DFT results

| formula | system | theory | remark | minimum energy thermochemically required for the reaction at 0 K [eV] |
|---|---|---|---|---|
| gas-phase dissociative ionization e⁻ + GaMe(NH2)2 → Ga(NH2)2⁺ + CH3 + 2 e⁻ | - | CCSD(T)//ωB97X-D3(BJ) | not checked against measurements | 10.04 |
| gas-phase dissociative ionization e⁻ + MoCl3(NCMe)2 → MoCl3(NCMe)⁺ + MeCN + 2 e⁻ | NCMe: acetonitrile | PBE0-D3(BJ)//ωB97X-D3(BJ) | not checked against measurements | 7.97 |
| electron-impact fragmentation of CoBr(CO)3 gas into the anion CoBr(CO)2⁻ and the cation CO⁺ | - | B2GP-PLYP-D3(BJ)//ωB97X-D3(BJ) | not checked against measurements; a ground state's spin is unsure | 13.66 |
| gas-phase dissociative electron attachment e⁻ + NHMe → CH3⁻ + NH | parent molecule: methylaminyl radical | PBE0-D3(BJ)//ωB97X-D3(BJ) | not checked against measurements | 3.43 |
| gas-phase ion-pair formation e⁻ + ZnHMe → ZnH⁺ + CH3⁻ + e⁻ | - | B2GP-PLYP-D3(BJ)//ωB97X-D3(BJ) | not checked against measurements | 10.99 |
| the gas-phase dissociative electron attachment e⁻ + BCl2Br → BCl2⁻ + Br | - | CCSD(T)//ωB97X-D3(BJ) | not checked against measurements | 2.80 |
| electron-impact fragmentation of Ru(CO)4(PF3) gas into the anion Ru(CO)3(PF3)⁻ and the cation CO⁺ | - | PBE0-D3(BJ)//ωB97X-D3(BJ) | not checked against measurements | 13.39 |
| gas-phase ion-pair formation e⁻ + W(vinyl)Cl5 → WCl5⁻ + C2H3⁺ + e⁻ | - | r²SCAN-D4//ωB97X-D3(BJ) | not checked against measurements | 7.10 |